Calculations on interstitial silver in molybdenum phosphide [P-6m2, hexagonal] with r2SCAN yield a Bader charge on Ag of -0.53 e, an Ag site moment, m(Ag) of 0 μB, a relaxation volume of 22.4 Å3, a closest Ag-P contact of 2.18 Å and a closest Ag-Mo contact of 2.60 Å.
Calculations on a silver-on-silicon substitution in trinickel silicide [Pm-3m, cubic] with r2SCAN yield a Bader charge on Ag of -0.14 e, an Ag site moment, m(Ag) of 0.03 μB, a relaxation volume of 7.5 Å3 and a closest Ag-Ni contact of 2.54 Å.
With r2SCAN, we obtain for silver diffusion via vacancies in intermetallic Mo3Al [Pm-3n, cubic] (Mo-site substitutional–vacancy pair, vacancy also on the Mo site) a Q_Bader(Ag), lowest-energy state of -0.75 e, a μ(Ag) in the lowest-energy state of 0 μB, a relaxation volume in the lowest-energy state of -2.3 Å3, a shortest Ag-Al distance in the lowest-energy state of 2.62 Å and a shortest Ag-Mo distance in the lowest-energy state of 2.80 Å.